First-principles data

## ordered TaW4.5Mo0.5 (I4/mmm)
r2SCAN results
mean density of states in a window of roughly ±0.4 eV centred on EF: 0.374 states/eV per atom

## Ru1 Zn3 Zr2 (R-3m), neutral Zr antisite on the Ru site, 24 atoms per supercell
r2SCAN results
mean density of states in a window of roughly ±0.4 eV centred on EF: 0.800 states/eV per atom

## TiIr2In (P4/mmm), neutral Ti vacancy, 32-atom cell
HSE06 results
mean density of states in a window of roughly ±0.4 eV centred on EF: 0.278 states/eV per atom

## Fe7 Ga2 Sc3 (C2/m), neutral vacant Sc site (20-fold site), 36 atoms per supercell
r2SCAN results
mean density of states in a window of roughly ±0.4 eV centred on EF: 0.697 states/eV per atom
spin polarization near the Fermi level: -40.21 %
net μ_spin per cell: 40.71 μB
largest on-site spin moment: 2.550 μB

## Al1 Ca5 Ga2 (Fmmm)
r2SCAN+SOC results
mean density of states in a window of roughly ±0.4 eV centred on EF: 0.733 states/eV per atom

## In1 Nb3 (P4/mmm)
r2SCAN+D3(BJ) results
mean density of states in a window of roughly ±0.4 eV centred on EF: 0.605 states/eV per atom

## HfNb2AlC2 (P63/mmc), neutral O interstitial, 48-atom cell
PBEsol results
mean density of states in a window of roughly ±0.4 eV centred on EF: 0.308 states/eV per atom

## In1 Ir2 Sc4 (R-3m), substitutional Pt on the Ir site, 1 out of 8
PBEsol results
mean density of states in a window of roughly ±0.4 eV centred on EF: 0.612 states/eV per atom

## Mo3 S10 Ta1 W1 (Cm)
r2SCAN+D3(BJ) results
mean density of states in a window of roughly ±0.4 eV centred on EF: 0.220 states/eV per atom

## Ca1 In2 La1 Ni4 (Pmm2), neutral vacant Ca site, 32 atoms per supercell
HSE06 results
mean density of states in a window of roughly ±0.4 eV centred on EF: 0.528 states/eV per atom

## Br2 I1 Zr1 (Ama2)
HISS results
remark: doubtful: the cell's symmetry or starting geometry may have kept it from a lower structure
mean density of states in a window of roughly ±0.4 eV centred on EF: 0.093 states/eV per atom

## Ru1 Ti2 W1 (P4/mmm), substitutional Pd on the Ru site, with 10% palladium
r2SCAN results
mean density of states in a window of roughly ±0.4 eV centred on EF: 0.739 states/eV per atom

## Pt5 W1 (R32)
SCAN results
mean density of states in a window of roughly ±0.4 eV centred on EF: 0.843 states/eV per atom

## layered perovskite Sr2RuO4 (I4/mmm), substitutional K on the Sr site, 1 out of 10
PBEsol results
mean density of states in a window of roughly ±0.4 eV centred on EF: 0.472 states/eV per atom

## Rb2TcCl6 (Fm-3m), neutral Cl vacancy, 36-atom cell
HLE17 results
mean density of states in a window of roughly ±0.4 eV centred on EF: 0.926 states/eV per atom

## Ge1 Ti1 V1 (P4/nmm), substitutional Sn on the Ge site, 1 out of 8
r2SCAN results
mean density of states in a window of roughly ±0.4 eV centred on EF: 0.594 states/eV per atom

## CoSeS (P213), Te substituting for S, 1 in 8
PBEsol results
mean density of states in a window of roughly ±0.4 eV centred on EF: 0.714 states/eV per atom

## In2 Ti9 Zn1 (P4/mmm), neutral vacant Ti site (site 2 of 4), 24 atoms per supercell
HSE06 results
mean density of states in a window of roughly ±0.4 eV centred on EF: 0.879 states/eV per atom

## Co2 Cs1 Se2 (I4/mmm), substitutional I on the Se site, 1 out of 10
BEEF-vdW results
mean density of states in a window of roughly ±0.4 eV centred on EF: 0.823 states/eV per atom
spin polarization near the Fermi level: 14.74 %
net μ_spin per cell: 10.34 μB
largest on-site spin moment: 1.162 μB

## La1 Mn7 O12 (Im-3), neutral vacant O site, 40 atoms per supercell
BEEF-vdW results
mean density of states in a window of roughly ±0.4 eV centred on EF: 0.251 states/eV per atom
spin polarization near the Fermi level: 45.08 %
net μ_spin per cell: 56 μB
largest on-site spin moment: 4.173 μB

## Ti2SiGe3 (C2)
PBEsol results
mean density of states in a window of roughly ±0.4 eV centred on EF: 0.363 states/eV per atom
E_mix (ref. TiSi2 and TiGe2, both Fddd): 15.95 meV/atom

## Se2 Y3 (P-3m1), substitutional Te on the Se site, 1 out of 14
rMS-RPBEl results
mean density of states in a window of roughly ±0.4 eV centred on EF: 0.697 states/eV per atom

## Cl4 Cs2 I2 Tc1 (I4/mmm), neutral vacant Tc site, 36 atoms per supercell
MS1 results
mean density of states in a window of roughly ±0.4 eV centred on EF: 0.624 states/eV per atom

## Cu2 Rh1 Ta1 (I-4m2), neutral vacant Ta site, 36 atoms per supercell
r2SCAN results
mean density of states in a window of roughly ±0.4 eV centred on EF: 0.400 states/eV per atom

## Sc6Rh5Ge (Immm), neutral Ge-on-Rh antisite (site 3 of 3), 24-atom cell
r2SCAN+D3(BJ) results
mean density of states in a window of roughly ±0.4 eV centred on EF: 0.503 states/eV per atom

## Co2 Cr1 Ga1 (P4/mmm)
BEEF-vdW results
mean density of states in a window of roughly ±0.4 eV centred on EF: 0.888 states/eV per atom

## As1 Ga1 In1 N1 (Pmm2), neutral vacant As site, 32 atoms per supercell
LDA results
mean density of states in a window of roughly ±0.4 eV centred on EF: 0.109 states/eV per atom

## Ag1 Al2 Zr2 (P4/mbm)
r2SCAN+rVV10 results
mean density of states in a window of roughly ±0.4 eV centred on EF: 0.455 states/eV per atom

## Ti4P3 (I-43d), neutral Ti interstitial, 28-atom cell
PBEsol results
mean density of states in a window of roughly ±0.4 eV centred on EF: 0.657 states/eV per atom

## Cu1 Pt2 (P3m1), substitutional Ag on the Pt site (site 1 of 4), 1 out of 24
SOGGA11 results
mean density of states in a window of roughly ±0.4 eV centred on EF: 0.826 states/eV per atom

## Al4 Eu1 Rh1 Si2 (P4/mmm), substitutional Pd on the Rh site, 1 out of 4
HISS results
mean density of states in a window of roughly ±0.4 eV centred on EF: 0.184 states/eV per atom
spin polarization near the Fermi level: 4.19 %
net μ_spin per cell: 27.83 μB
largest on-site spin moment: 6.945 μB

## As1 Pd2 Sn1 Sr1 (P4/nmm), neutral vacant Sn site, 30 atoms per supercell
HSE06 results
mean density of states in a window of roughly ±0.4 eV centred on EF: 0.345 states/eV per atom